Computed values

Pd2PtCd (space group P4/mmm, #123) by GGA-PBEsol (remark: without LO-TO splitting) -> ω_max(Γ) 206 1/cm
mercurous fluoride (HgF) (space group I4/mmm, #139) by vdW-DF-cx (remark: without LO-TO splitting) -> ω_max(Γ) 317 1/cm
Au3Cu2 (space group R-3m) by MACE-MPA-0 (machine-learned potential) (remark: without LO-TO splitting) -> ω_max(Γ) 219 1/cm
ordered Sn0.5Si0.5P (space group I-42d, #122) by PET-OMAD-S (machine-learned potential) (remark: without LO-TO splitting) -> ω_max(Γ) 478 1/cm